## hafnium oxide (HfO₂), PKA on the Hf sublattice, monoclinic baddeleyite structure, axes a < b < c, β = 99°, bonded to 7 O, 192-atom cell at 0 K, kicked along [-0.6 -0.44 1], 25° from pointing at a bonded neighbour, on a line that passes 0.9 Å from the O atom 2.0 Å ahead
r2SCAN molecular dynamics results
maximum PKA displacement at a recoil energy of 35.7 eV: 2.58 angstrom
maximum PKA displacement at a recoil energy of 42.8 eV: 2.91 angstrom
maximum PKA displacement at a recoil energy of 51.4 eV: 3.28 angstrom